Q: What does transition-state theory on r2SCAN+rVV10 (no better than guessing on published processes) give for the initial uptake of dichlorobis(cyclopentadienyl)hafnium after the inhibitor acetic acid (100 Pa; a layer with a one-molecule gap in each cell wherever it stays) on pristine W(110) compared to a-SiO2 with a surface OH density of 4.1 per nm² (precursor at 10 Pa) (remark: this method missed its lab check on sticking probabilities; first steps on ideal surfaces, not a film's selectivity; one patch of a glass that a learned potential made; the reference surface relaxed to a lower form; the slab has a lower form; this approach missed its lab check on selectivity; uptake on SiO2 may be too high; uptake on W(110) is rough)?
A: The log10[uptake rate on W(110) / uptake rate on SiO2] at 150 °C is -15.9.